First-principles data

amorphous InGaZnO<sub>4</sub> with a low mass density of 5.24 g cm⁻³, O atom (neighbours Zn at 1.84 Å (which has 4 O), In at 2.09 Å (5 O), In at 2.14 Å (5 O); 2.79 Å from the defect) at an O vacancy (charge +2; the missing O was bonded to 1 Ga and 3 Zn; nearest metals Zn at 1.8 Å, Ga at 2.0 Å, Zn at 2.8 Å, Zn at 2.8 Å and In at 3.5 Å) / HSE06 on r²SCAN geometries (remark: such values missed their lab check; a learned potential made the glass; includes a lasting rearrangement of the glass) / ¹⁷O quadrupolar coupling constant C_Q: -2.71 MHz / electric-field-gradient (EFG) asymmetry η: 0.61